Calculated properties

At the DD-r2SCAN + one-dimensional multiphonon theory with HSE06 coupling level, a tungsten-on-hafnium substitution in monoclinic hafnium oxide (μ_tot(q = 0) = 2 μB, μ_tot(q = -1) = 3 μB) (remark: other routes probably dominate; such values missed their lab check badly, and real capture can be far faster) shows a direct MPE electron capture cross section at 300 K (initial charge 0) of 8.2e-17 cm².